| Crystal | Symmetry | Functional | Calculated bandgap [eV] |
|---|---|---|---|
| HfGeS4 | I4_1/a | evGW0@r2SCAN | 1.1 |